First-principles data

r²SCAN+rVV10 run on InH4F (space group C2/c) finished: volume per atom = 16 A^3/atom
r²SCAN+U+rVV10 run on Tl2PbCrCl6 (space group P-1) finished: volume per atom = 28 A^3/atom
r²SCAN run on YTiSi (space group Pnma) finished: volume per atom = 21 A^3/atom
r²SCAN run on VCoPt2 (space group P4/mmm) finished: volume per atom = 14 A^3/atom
r²SCAN run on CsMgZnF6 (space group Imma) finished: volume per atom = 15 A^3/atom
r²SCAN run on Zr3TlIn2 (space group P4/mmm) finished: volume per atom = 22 A^3/atom
r²SCAN run on BaCu2HfS4 (space group I222) finished: volume per atom = 24 A^3/atom
r²SCAN+U+rVV10 run on Rb4MnSbCl12 (space group P4/mmm) finished: volume per atom = 27 A^3/atom